Compound, Space group, Theory, Remark, Result
intermetallic Nb2Pd, I4/mcm, DFT (PBEsol), doubtful: two programs disagree under PBEsol, extinction coefficient κ (λ = 589 nm) 4.322
VNiGe (vanadium nickel germanide), P-6m2, DFT (PBEsol), doubtful: two programs disagree under PBEsol, extinction coefficient κ (λ = 589 nm) 2.311
ZrTa2N (zirconium tantalum nitride), P4/nmm, DFT (PBEsol), doubtful: two programs disagree under PBEsol, extinction coefficient κ (λ = 589 nm) 3.283
intermetallic Ta3Al, Cmcm, DFT (PBEsol), doubtful: two programs disagree under PBEsol, extinction coefficient κ (λ = 589 nm) 3.186; extinction coefficient κ (λ = 193 nm) 2.073
TiNiSi-type MnCoGe, -, DFT (PBEsol), doubtful: two programs disagree under PBEsol, extinction coefficient κ (λ = 589 nm) 3.484